DFT results

Within r2SCAN+rVV10, the reaction In-O + CH3OH → In-OCH3 + H-O of one molecule with one In-O bond in In2O3 in the amorphous state (d(In–O) = 2.16 Å, chosen as typical, attacked InO_6 site, leaving O coordinated by 4 In (100°, 110°, 127° to the bond), clean host, no molecule yet) (remark: a learned potential made the glass) is found to have a Bader charge of the attacked In of 1.92 e and a Bader charge of the leaving O of -1.28 e.

Be diffusion along the coincidence-site-lattice interface between Rh(111) and Al-terminated α-Al2O3(0001) (periodic interface cell with 3:1 surface cells, 30° between the lattices, Al2O3 strain -2.2% × -2.2%) was studied in PBEsol (remark: the same calculation in r2SCAN missed its lab check; an idealized interface; the cell's two interfaces act on each other across the thin layer), where its activation energy including any defect formation (along [-101]) equals 1.53 eV, its activation energy including any defect formation (along [1-21]) equals 1.53 eV, its activation energy in the easiest direction minus the bulk's equals -1.83 eV and its activation energy in the easiest direction minus the bulk's, plus the segregation energy equals -3.50 eV.